Simulation summary

rev-vdW-DF2 run on Si2 adsorbed on the (110) facet of Al3Ti with Al as the terminating layer finished: shortest interfacial Si–Al bond, adsorbate Si to surface Al = 2.51 Å, shortest interfacial Si–Ti bond, adsorbate Si to surface Ti = 2.73 Å, adsorbate Si–Si bond length = 2.42 Å